Calculated properties

Q: What does GGA-PBEsol give for NaKRb2Cs8As4 in No. 44?
A: The mixing energy relative to Cs4RbKAs2 and Cs4RbNaAs2 in the P-6m2 structure is -0.599 meV per atom.